Co2 F10 Rb1 Sc1 (space group Pmma); r²SCAN; largest spin moment on one atom 3.170 μB